Computed values

[r2SCAN+D3(BJ)] rhombohedral CAsO₃ (No. 166): frequency of the lowest Γ-point optical mode (negative values denote imaginary frequencies) = -290.0 cm-1
[rVV10] rhombohedral Sb₂Se₂Te (No. 160), uniaxial [11̄00] strain of -2.4%: frequency of the lowest Γ-point optical mode (negative values denote imaginary frequencies) = 43.70 cm-1